Computed values

[PBEsol ΔSCF on r2SCAN+rVV10 geometries] dehydrated a-SiO2 (strained, exposed Si sites, 1.4 free OH nm⁻²), C atom (bonded to 3 H and C; C-C 1.47 Å) of intact adsorbed acetone, adsorbed at an areal density of 0.69/nm² (remark: its lab check passed, but had no case like this; one small patch, and a learned potential made the glass; the surface is metastable, as it has a lower form; at best metastable, as a reacted form is lower): EB(C 1s) (adsorbate-free surface E_vac = 0, calibrated to one experimental line) = 291.73 eV